Calculated properties

Within HISS, interstitial H near the amorphous SiO₂/β-Ga₂O₃(010) interface (3.4 Å inside a-SiO₂ from interface 1, coordinated by 1 O (q = +1) or 1 Si (q = -1)) (remark: one site in one model; shallow levels aren't counted; its depth differs with its charge) is found to have a stable charge with the Fermi level at the VBM of β-Ga2O3 of 1 e and a stable charge with the Fermi level at the CBM of β-Ga2O3 of -1 e.
the aqueous conversion of [Rh(C2H7NO)(H2O)4]³⁺ (octahedral, singlet, ligand bound by 1 alcohol OH and 1 amine N, protonated at coordinated alcohol O) to [Rh(C2H7NO)(H2O)5]³⁺ (octahedral, singlet, ligand bound by 1 amine N, protonated at alcohol O) (balanced by liquid water; ligand, in any protonation state: ethanolamine) was studied in ωB97M-V/SMD//B3LYP-D4 with 12 explicit outer waters and a learned potential's vibrations (remark: not checked against measurements; unsure by about 10 kJ/mol), where its standard Gibbs energy change at 25 °C equals 24.0 kJ/mol.
Within binary-encounter-Bethe (BEB) theory on G0W0 levels//ωB97X-D3(BJ), gaseous Ir(MeCp)(CO)2 (name: dicarbonyl(methylcyclopentadienyl)iridium) (remark: not checked against measurements) is found to have an electron-impact ionization rate coefficient (Maxwellian electrons, kT = 2 eV) of 1.3e-15 m³/s, an electron-impact ionization rate coefficient (Maxwellian electrons, kT = 3 eV) of 7.7e-15 m³/s, an electron-impact ionization rate coefficient (Maxwellian electrons, kT = 5 eV) of 4.2e-14 m³/s and an electron-impact ionization rate coefficient (Maxwellian electrons, kT = 10 eV) of 2e-13 m³/s.
An F atom (bonded to Xe) of intact adsorbed XeF2 on bare anatase TiO2(101) (coverage 0.86 per nm²) was studied in HSE06 ΔSCF on r2SCAN+rVV10 geometries (remark: its lab check passed, but had no case like this; at best metastable, as a reacted form is lower; less sure, as electrons probably drifted into a level that the hole pulls down), where its core-level F 1s binding energy (from the vacuum level of the adsorbate-free surface, calibrated to one measured line) equals 691.04 eV.
A Si_{Hf}-Oᵢ pair in polar orthorhombic hafnium(IV) oxide (Pca2₁) (charge +2, at a 3-fold site of O, C1 symmetry, atom: the defect's Si, with 5 O as neighbours) was studied in r2SCAN, where its on-site force constant (stiffest axis, with all other atoms held) equals 44.9 eV/Å², its on-site force constant (middle axis, with all other atoms held) equals 38.7 eV/Å² and its on-site force constant (softest axis, with all other atoms held) equals 25.1 eV/Å².
A Nᵢ center in zinc monoxide (ZnO) (charge 0, spin 1/2, about Cs symmetry, nucleus: Zn with 1 N at 1.93 Å and 3 O at 1.96 to 1.97 Å, 1.93 Å from the atom with the most spin) was studied in r2SCAN on HSE06 geometries (remark: the isotropic part lacks core polarization), where its isotropic ⁶⁷Zn hyperfine coupling a equals -29.3 MHz and its axial ⁶⁷Zn hyperfine coupling b (A∥ = a + 2b) equals -1.41 MHz.
Within HISS, F on O's site in amorphous In-Ga-Zn oxide (In:Ga:Zn = 2:3:1) (at an O site originally bonded to Ga at 1.91 Å, Zn at 1.95 Å, Zn at 1.98 Å, In at 2.20 Å) (remark: a learned potential made the glass; not checked against measurements; one site in one model; one of its charges may have a lower form; the ion has left its site, so it's more like an interstitial near a neutral vacancy; a lower form of another sort isn't counted) is found to have a transition level below conduction band (+1/-1) of -0.24 eV.
Within PBEsol, a cluster of 5 cobalt atoms on the (101) face of α-cristobalite SiO₂ bearing 4.9 NH₂ groups per square nanometer (lowest-energy isomer identified, without surface reaction) (remark: the same calculation in r2SCAN+rVV10 missed its lab check; may include a change of the surface itself; rests on an intact structure that is metastable against reacting with the surface; the surface is metastable, as it has a lower form) is found to have an energy to detach one atom as an isolated adatom of 1.50 eV and an energy to split into adsorbed clusters of 3 and 2 atoms of 2.82 eV.
A Zn atom (bonded to 4 O at 2.03 to 2.06 Å) in amorphous In-Zn oxide (In:Zn = 1:2) (defect-free, quenched sample 7) was studied in r2SCAN (remark: such values missed their lab check; a learned potential made the glass), where its quadrupole coupling C_Q of ⁶⁷Zn equals 30.9 MHz and its field-gradient asymmetry η equals 0.21.
initially clean monoclinic WO₃(001) with 5.5 HCl per nm² adsorbed (periodic surface cell, 1.08 nm² in area) was studied in RPBE//r2SCAN+rVV10, where its shift of the vacuum level from the unmodified surface (against the potential deep in the slab) equals -0.08 eV.
Within r2SCAN on HSE06 geometries, an Al_{Zr}-F_{O} pair in hafnium zirconate (HfZrO₄) (Pc) (polar orthorhombic phase, Hf and Zr in alternate (001) planes, charge +1, spin 1/2, on the O site with 2 Hf and 1 Zr at a mean 2.11 Å, about C1 symmetry, nucleus: Al with 5 O at 1.87 to 1.97 Å, part of the defect, 1.89 Å from the atom with the most spin) (remark: a lower, rearranged state exists) is found to have a quadrupole coupling eQVzz/h of ²⁷Al of 10.3 MHz and a net spin on the atom (in its Voronoi cell) of -0.011 electrons.
Within LDA, the antipolar Pbca phase of Hf₀.₅Zr₀.₅O₂ with Y substituted on 12.5% of the cation sites and 3.12% of the O sites vacant for charge compensation (on a (001) polar-phase template at +2% epitaxial strain, in its own energetically favored orientation, one Hf₁₄Zr₁₄Y₄O₆₂ quasirandom configuration) (remark: not checked against measurements) is found to have a shortest edge of the pseudocubic cell of 4.952 Å, a middle edge of the pseudocubic cell of 5.137 Å and a longest edge of the pseudocubic cell of 5.299 Å.
An ordered monolayer of the carboxylic acid C13H23F3O2 (R-COOH → RCOO* + ½ H2, R = 12,12,12-trifluorododecyl) on Cu(100) (clean surface) (Γ = 4.51 molecules nm⁻², 2/cell) was studied in rev-vdW-DF2 (remark: this kind of calculation missed its lab check; such changes were mostly too negative), where its change in work function on coating equals 0.57 eV.
Within PBEsol on HSE06 geometries, an Ir_{Si} center in 4H-carborundum (4H polytype, charge 0, spin 1/2, on the hexagonal site of Si, about Cs symmetry, nucleus: C with 4 Si at 1.88 to 1.89 Å, 4.76 Å from the atom with the most spin, mean of 2 alike) is found to have an isotropic ¹³C hyperfine coupling a of 20.0 MHz, an axial ¹³C hyperfine coupling b (A∥ = a + 2b) of 1.59 MHz and a net spin on the atom (in its Voronoi cell) of 0.018 electrons.
the loss of one H atom from adsorbed N₂H₄ to the Ru(101̄5) surface, leaving NH₂NH* and H*, at an oxygen precoverage of 8.9 atoms per nm² (slab area 1.35 × 10⁻¹⁴ cm² per cell) was studied in rev-vdW-DF2 (remark: not checked against measurements; the layer rearranges into a higher form than its reference, and a lower one may exist; the search may have missed a lower arrangement of the layer), where its reaction energy (each species adsorbed separately) equals 0.60 eV.
Within ωB97M-V//ωB97X-D3(BJ), the reactant-side complex (gas-phase protolysis, In(CH₃)₃ + CH₃SH → In(CH₃S)(CH₃)₂ + CH₄) (multiplicity: singlet) (remark: not checked against measurements) is found to have an enthalpy at 298 K relative to the separated reactants of -41.1 kJ/mol.
Within r2SCAN ΔSCF on r2SCAN+rVV10 geometries, a C atom (in C12H29N3Ta; bonded to 2 H, N and C; 4.0 Å above the adsorbate-free surface's top heavy atom) of the adsorbed product of the step O-H* + Ta(NtBu)(NEt2)3 → O-Ta(NtBu)(NEt2)2* + HNEt2 on hydroxyl-terminated hexagonal La₂O₃(0001) with a surface OH density of 10.0 nm⁻² (adsorption density 0.83 nm⁻²) (remark: not checked against measurements; one of several forms of this termination; the surface is metastable, as it has a lower form; the product may have lower forms) is found to have an initial-state part of the C 1s shift (relative to C bonded to 2 H, N and C in gaseous Ta(NtBu)(NEt2)3, a mean over 6 such atoms) of -0.96 eV.
A Co_{Ta} center in LiNbO3-type lithium metatantalate was studied in HSE06 (remark: a charge may not be stable; less sure for a partly filled d or f shell; the host's gap is unsure; this method missed its lab check), where its transition level above valence band (+4/+3) equals 0.99 eV and its transition level below conduction band (+4/+3) equals 4.43 eV.
Within ωB97M-V/SMD//B3LYP-D4, the oxidation of the Ge–Si bond in the SiGe cluster model GeH₂F-SiH₃ by H₂O₂ in aqueous solution (microsolvated by 3 additional H2O, c(etchant) = 1 mol/L, oxidation in multiple steps) (remark: this method missed its lab check; ωB97M-V's barriers for Ge and SiGe are far above those from measured etch rates) is found to have a gas-phase electronic part of the Gibbs energy barrier at 25 °C of 54.6 kJ/mol, a continuum solvation part of the Gibbs energy barrier at 25 °C of 10.5 kJ/mol, a zero-point part of the Gibbs energy barrier at 25 °C of -2.6 kJ/mol, a thermal enthalpy part of the Gibbs energy barrier at 25 °C of 1.0 kJ/mol and an entropic (-TΔS) part of the Gibbs energy barrier at 25 °C of 45.1 kJ/mol.
The ligand transfer F* + SiBr4 → Br* + SiFBr3, which hands Br to a top Zr atom (originally bonded to 5 F and 3 O) on fluorinated (1̄11)-oriented slab of monoclinic ZrO₂ with 18.0 × 10¹⁴ fluorine atoms per cm² (periodic surface cell, 1.33 nm² in area) was studied in HSE06-D3(BJ)//r2SCAN+rVV10 (remark: not checked against measurements; the product has a lower form; the starting site has a lower form; the surface is metastable, as it has a lower form), where its reaction energy (from the separated reactants to the separated products) equals 0.60 eV and its desorption energy of the gaseous product equals 0.95 eV.
Within r2SCAN molecular dynamics, the recoil ejection of GeCl from the surface of Si₀.₅Ge₀.₅(100)-(2 × 1) with singly H-capped dimer atoms and 4.9 × 10¹⁴ cm⁻² of H replaced by Cl (kick along the outward normal to the group GeCl as a whole, which has 2 Ge-Si and 1 Ge-Ge bonds to the surface and whose Ge lies 2.10 Å below the highest atom, 1.22 nm² cell at 0 K) (remark: not checked against measurements; the threshold for a recoil of one of its atoms alone could be quite different) is found to have a threshold recoil energy of 7.11 eV and a ratio of the threshold recoil energy to the frozen-atom removal energy of 1.36.
A Ga atom (bonded to 5 O; to 4 O without the defect; 2.34 Å from the defect) at an O vacancy (charge +2; the missing O was bonded to 2 Ga and 1 Zn; nearest metals Ga at 2.3 Å, Ga at 2.5 Å, Ga at 2.6 Å, Zn at 3.1 Å and Ga at 3.4 Å) in amorphous Ga-Zn mixed oxide with a molar Ga-to-Zn ratio of 2:1 was studied in HSE06 on r2SCAN geometries (remark: such values missed their lab check; a learned potential made the glass), where its quadrupole coupling C_Q of ⁷¹Ga equals -25.4 MHz.
gas-phase protolytic ligand exchange between Ti(CH₃)Cl₃ and (CH₃)₃CNH₂ forming Ti((CH₃)₃CNH)(CH₃)Cl₂ and HCl was studied in PBE0-D3(BJ)//ωB97X-D3(BJ) (remark: the same calculation in ωB97M-V missed its lab check on transition metals' reaction enthalpies), where its reaction enthalpy at 298 K equals 55.1 kJ/mol.
Ru substituting for Ni at the Σ3 (111)[1-10] symmetric tilt grain boundary in CsCl-type NiAl (7.04 solute atoms per nm²) was studied in PBEsol + Landauer transport (remark: the same calculation in r2SCAN missed its lab check on pure metals' clean boundaries; may not be converged), where its specific resistance added to the clean boundary's equals 0.36 fΩ m², its specific resistance equals 1.04 fΩ m², its mean electron reflection probability equals 53.0 % and its Landauer conductance per area equals 0.5097 ×10¹⁵ S/m².
the gas-phase dissociative electron attachment e⁻ + MgCp(SiH3) → Mg(SiH3) + Cp⁻ was studied in r2SCAN-D4//ωB97X-D3(BJ) (remark: not checked against measurements), where its thermochemical threshold energy at 0 K equals 1.81 eV.
Within RPBE on r2SCAN geometries, substitutional lanthanum on an tantalum site in a-Ta₄N (arithmetic mean over sites) (remark: not checked against measurements; a learned potential made the glass) is found to have a substitution energy (against bulk La and bulk Ta) of 2.28 eV.
a 2-atom magnesium nucleus on the clean ZrN(100) surface (lowest-energy isomer identified, without surface reaction) was studied in r2SCAN+rVV10 (remark: this method missed its lab check), where its binding energy per atom against isolated adatoms (positive if bound) equals 0.23 eV, its energy to detach one atom as an isolated adatom equals 0.46 eV, its energy per atom relative to the bulk metal equals 0.31 eV and its binding energy per atom against free atoms (positive if bound) equals 1.51 eV.
A Mo atom (in Cl4Mo; bonded to 4 Cl, and to 4 Nb of the surface) of the adsorbed product of the step MoCl5 → MoCl4* + Cl* on adsorbate-free Nb (110) facet (adsorption density 0.81 nm⁻²) was studied in RPBE ΔSCF on r2SCAN+rVV10 geometries (remark: its lab check passed, but had no case like this; its calibration, in a metal, may not carry over; the product may have lower forms; less sure for a transition metal in a compound), where its core-level Mo 3d5/2 binding energy (from the Fermi level, calibrated to one measured line) equals 227.43 eV.
C on O's site next to Zn on Al's site in alpha-Al2O3 (R-3c) (charge -1, spin 1, about C1 symmetry, nucleus: O with 3 Al at 1.82 to 1.93 Å and 1 Zn at 1.96 Å, 2.88 Å from the atom with the most spin) was studied in HSE06, where its isotropic ¹⁷O hyperfine coupling a equals -14.4 MHz, its axial ¹⁷O hyperfine coupling b (A∥ = a + 2b) equals -2.95 MHz, its quadrupole coupling eQVzz/h of ¹⁷O equals 2.23 MHz, its field-gradient asymmetry η equals 0.37, its net spin on the atom (in its Voronoi cell) equals 0.038 electrons and its net s spin on the atom (in its PAW sphere) equals 0.003 electrons.
Within rev-vdW-DF2, (CH3)3CNH2 adsorbed on Mo(110) precovered with 3.6 N(CH3)2 per nm² (1.12 nm² cell) (remark: the layer rearranges into a higher form than its reference, and a lower one may exist) is found to have a net Bader charge on the adsorbate of -0.02 e, a work function change on adsorption of -0.36 eV and a highest harmonic wavenumber of the adsorbate of 3345 cm-1.
wurtzite Al0.75Sc0.25N with Si on 6.25% of the cation sites and compensating vacancies on 2.08% of the cation sites ((0001) film at +1% biaxial strain, one quasi-random Al32Sc12Si3N48 cell, lowest unconstrained path found for polarization reversal in 48 formula units) was studied in LDA (remark: not checked against measurements), where its switching barrier equals 61.5 meV per formula unit.
Within LAK on r2SCAN geometries, Si3Ge (P-4m2) with As on 1.04% of the Si sites (3.8×10²⁰ cm⁻³) (ordered alloy, periodic array of neutral dopants, site beside 2 Si and 2 Ge, at the undoped r2SCAN lattice, site symmetry mm2, no spin-orbit coupling) (remark: the same calculation in HSE06 missed its lab check; another form is close in energy, and other methods may prefer it) is found to have a calculated change in the band gap (undoped host with as many electrons in jellium) of 0.003 eV.